Simulation summary

Q: What does SevenNet-0 (machine-learned potential) give for Cd8SeTe7 in Pmm2, No. 25?
A: The shear modulus (Hill average) is 10.12 GPa, the Young's modulus (Hill average) is 27.71 GPa, the highest zone-centre vibration of the computed cell is 155.5 cm⁻¹, the Poisson's ratio (Hill average) is 0.369, the longitudinal speed of sound in a polycrystal is 2.990 km/s and the transverse speed of sound in a polycrystal is 1.362 km/s.

Task: estimate the PET-OMat-S (machine-learned potential) result for CoHf3Ge2 in Pnma, No. 62.
Answer: shear modulus (Hill average) 61.67 GPa, Young's modulus (Hill average) 161.3 GPa, Poisson's ratio (Hill average) 0.308, longitudinal speed of sound in a polycrystal 4.407 km/s, transverse speed of sound in a polycrystal 2.322 km/s and elastic Debye temperature 295.5 K

Task: estimate the PET-MAD-S 1.6 (machine-learned potential) result for SnIn2ZnSb4 in I-42m, No. 121.
Answer: shear modulus (Hill average) 21.75 GPa, Young's modulus (Hill average) 55.76 GPa, elastic constant C11 60.68 GPa, elastic constant C12 32.71 GPa, elastic constant C13 33.35 GPa and elastic constant C33 63.82 GPa

Q: What does MACE-MPA-0 (machine-learned potential) give for W4NbSi10 in I4/mmm, No. 139?
A: The shear modulus (Hill average) is 183.2 GPa, the Young's modulus (Hill average) is 453.4 GPa, the elastic constant C11 is 481.1 GPa, the elastic constant C12 is 197.3 GPa, the elastic constant C13 is 156.2 GPa and the elastic constant C33 is 614.1 GPa.

Task: estimate the MACE-MPA-0 (machine-learned potential) result for La2Cu2Al5Ga in Amm2.
Answer: shear modulus (Hill average) 51.09 GPa, Young's modulus (Hill average) 125.8 GPa, highest zone-centre vibration of the computed cell 313.5 cm⁻¹, energy of mixing from LaCuGa3 and LaCuAl3 in the I4mm structure -19.16 meV/atom, Poisson's ratio (Hill average) 0.232 and longitudinal speed of sound in a polycrystal 5.333 km/s

Task: estimate the PET-OMat-S (machine-learned potential) result for GaZn3Y2La2 in R3m, No. 160.
Answer: shear modulus (Hill average) 26.53 GPa, Young's modulus (Hill average) 67.61 GPa, highest zone-centre vibration of the computed cell 131.9 cm⁻¹, energy of mixing from La4Zn3Ga and Y4Zn3Ga in the R-3m structure 18.06 meV/atom, Poisson's ratio (Hill average) 0.274 and longitudinal speed of sound in a polycrystal 3.770 km/s

Q: What does EAM (force field) give for Mo4W4Ta in I4/mmm, No. 139?
A: The shear modulus (Hill average) is 127.8 GPa, the Young's modulus (Hill average) is 331.6 GPa, the elastic constant C11 is 444.4 GPa, the elastic constant C12 is 190.7 GPa, the elastic constant C13 is 186.8 GPa and the elastic constant C33 is 443.9 GPa.

Task: estimate the SevenNet-l3i5 (machine-learned potential) result for Ru9ZrHf2C3 in P-3m1, No. 164.
Answer: shear modulus (Hill average) 76.77 GPa, Young's modulus (Hill average) 209.5 GPa, highest zone-centre vibration of the computed cell 512.3 cm⁻¹, energy of mixing from HfRu3C and ZrRu3C in the Pm-3m structure 0.533 meV/atom, Poisson's ratio (Hill average) 0.365 and longitudinal speed of sound in a polycrystal 5.659 km/s

Q: What does MACE-MPA-0 (machine-learned potential) give for Zr5HfC4 in C2/m, No. 12?
A: The shear modulus (Hill average) is 101.8 GPa, the Young's modulus (Hill average) is 254.7 GPa, the Poisson's ratio (Hill average) is 0.251, the longitudinal speed of sound in a polycrystal is 6.459 km/s, the transverse speed of sound in a polycrystal is 3.725 km/s and the elastic Debye temperature is 494.4 K.

Q: What does HSE give for Bi2Au3K2Fr in R-3m, No. 166?
A: The shear modulus (Hill average) is 8.78 GPa, the Young's modulus (Hill average) is 22.50 GPa, the elastic constant C11 is 25.92 GPa, the elastic constant C12 is 10.67 GPa, the elastic constant C13 is 12.99 GPa and the elastic constant C33 is 29.82 GPa.

Task: estimate the SevenNet-0 (machine-learned potential) result for PtLa2Si2 in C2/m, No. 12.
Answer: shear modulus (Hill average) 20.87 GPa, Young's modulus (Hill average) 57.39 GPa, Poisson's ratio (Hill average) 0.375, longitudinal speed of sound in a polycrystal 3.755 km/s, transverse speed of sound in a polycrystal 1.681 km/s and elastic Debye temperature 196.3 K

Q: What does PET-MAD-S 1.6 (machine-learned potential) give for HgCdBeTe3 in Cm, No. 8?
A: The shear modulus (Hill average) is 18.96 GPa, the Young's modulus (Hill average) is 49.67 GPa, the Poisson's ratio (Hill average) is 0.309, the longitudinal speed of sound in a polycrystal is 3.276 km/s, the transverse speed of sound in a polycrystal is 1.721 km/s and the elastic Debye temperature is 183.5 K.

Q: What does MACE-MPA-0 (machine-learned potential) give for AgV4Te8 in F-43m, No. 216?
A: The shear modulus (Hill average) is 19.07 GPa, the Young's modulus (Hill average) is 49.82 GPa, the elastic constant C11 is 62.57 GPa, the elastic constant C12 is 32.97 GPa, the elastic constant C44 is 22.60 GPa and the Poisson's ratio (Hill average) is 0.306.

Task: estimate the PET-OMat-S (machine-learned potential) result for InScY2Na4Se8 in C2/m, No. 12.
Answer: shear modulus (Hill average) 22.61 GPa, Young's modulus (Hill average) 56.67 GPa, highest zone-centre vibration of the computed cell 233.9 cm⁻¹, energy of mixing from Na2YScSe4 and Na2YInSe4 in the P2/m structure 4.400 meV/atom, Poisson's ratio (Hill average) 0.253 and longitudinal speed of sound in a polycrystal 3.957 km/s

Q: What does MACE-MPA-0 (machine-learned potential) give for Bi2Ba5O2 in C2/m, No. 12?
A: The shear modulus (Hill average) is 13.42 GPa, the Young's modulus (Hill average) is 34.28 GPa, the Poisson's ratio (Hill average) is 0.277, the longitudinal speed of sound in a polycrystal is 2.749 km/s, the transverse speed of sound in a polycrystal is 1.526 km/s and the elastic Debye temperature is 152.7 K.

Task: estimate the Stillinger-Weber (force field) result for Zn4HgSe3STe in Pm, No. 6.
Answer: shear modulus (Hill average) 26.22 GPa, Young's modulus (Hill average) 70.31 GPa, highest zone-centre vibration of the computed cell 419.5 cm⁻¹, energy of mixing from HgZn4Se4Te and HgZn4S4Te in the R3m structure 5.730 meV/atom, Poisson's ratio (Hill average) 0.341 and longitudinal speed of sound in a polycrystal 4.287 km/s